First-principles data

CsBaP [P4/nmm] was studied in DFT (PBEsol), where its mean electron mass equals 0.31 m_e. Within rMS-RPBEl, Rb$_2$HgTe [Fm$\bar{3}$m, #225] is found to have a mean electron mass of 0.44 m_e. Within DFT (r2SCAN), TiAuAl [F$\bar{4}$3m, #216] is found to have a mean electron mass of 0.73 m_e. Bi$_3$AsTe$_6$ [R3m, #160] was studied in r2SCAN+D3(BJ), where its mean electron mass equals 0.16 m_e. Within hybrid DFT (HSE06), BiScS$_3$ [P2$_1$/m, #11] is found to have a mean electron mass of 0.95 m_e. ordered MgGe$_2$Te$_{0.5}$SSe$_{1.5}$ [Cm, #8] was studied in TM, where its mean electron mass equals 0.22 m_e. CaAl$_2$B$_2$O$_7$ [R32, #155] was studied in N12, where its mean electron mass equals 0.59 m_e. Cs$_2$YScS$_4$ [P$\bar{3}$m1, #164] was studied in LDA (VWN), where its mean electron mass equals 0.58 m_e. NaBSiS4 [I-4] was studied in HLE16, where its mean electron mass equals 1.06 m_e. Within DFT (r2SCAN), ordered MgSb$_{0.5}$As$_{1.5}$ [C2, #5] is found to have a mean electron mass of 0.25 m_e. Within TASK, ordered Mg$_{0.5}$Zn$_{0.5}$SiSb$_2$ [I$\bar{4}$, #82] is found to have a mean electron mass of 0.18 m_e. Within DFT (PBEsol), ordered Sr$_{0.25}$Ba$_{0.75}$S [P4/mmm, #123] (remark: doubtful) is found to have a mean electron mass of 0.43 m_e. Within DFT (PBEsol), Ga$_2$AlBAs$_4$ [I$\bar{4}$2m, #121] is found to have a mean electron mass of 0.29 m_e. CdZn$_2$Te$_3$ [P31m, #157] was studied in DFT (r2SCAN), where its mean electron mass equals 0.11 m_e. La$_7$GaO$_{12}$ [P1, #1] was studied in DFT (r2SCAN), where its mean electron mass equals 0.67 m_e. Within N12, Rb3OI [Pm-3m] is found to have a mean electron mass of 0.30 m_e.